Computed values

## TaPt12Sn3 [P4/mmm, #123]
r²SCAN results
ΔEf: -0.48 eV atom⁻¹

## VCoAl [Cmcm]
r²SCAN results
ΔEf: -0.37 eV atom⁻¹

## B1-MoN [Fm-3m, #225], no spin
r²SCAN results
ΔEf: -0.08 eV atom⁻¹
experiment: MoN (phase not stated): formation enthalpy -17 kcal/mol

## Ga2Te5 [I4/m, #87]
r²SCAN+rVV10 results
ΔEf: -0.29 eV atom⁻¹

## KMo3Te3 [P6_3/m, #176]
r²SCAN+rVV10 results
ΔEf: -0.57 eV atom⁻¹

## VFe2B4 [Immm, #71]
r²SCAN results
ΔEf: -0.48 eV atom⁻¹

## Nd4Ni3Ga [Pmm2, #25]
r²SCAN results
ΔEf: -0.35 eV atom⁻¹

## Hf3ZrN2 [C2/m, #12]
GGA-PBEsol results
ΔEf: -1.33 eV atom⁻¹

## LiN3 [C2/m, #12]
r²SCAN+rVV10 results
ΔEf: -0.21 eV atom⁻¹
experiment: formation enthalpy 10.8 kJ/mol (298 K)

## Tm5Pt4 [Pnma, #62]
r²SCAN results
ΔEf: -1.33 eV atom⁻¹

## MgVO2 [R-3m, #166]
HSE results
ΔEf: -2.65 eV atom⁻¹

## Chevrel-phase HgMo6Se8
r²SCAN results
ΔEf: -0.55 eV atom⁻¹

## Y2Fe17C2 [C2/m, #12]
r²SCAN results
ΔEf: -0.04 eV atom⁻¹

## GdIrCu [Imma, #74]
r²SCAN+rVV10 results
ΔEf: -0.56 eV atom⁻¹

## Mg7OsBe8Si16P32 [P1]
r²SCAN results
ΔEf: -0.39 eV atom⁻¹

## MnRhGe [Ima2]
r²SCAN results
ΔEf: -0.53 eV atom⁻¹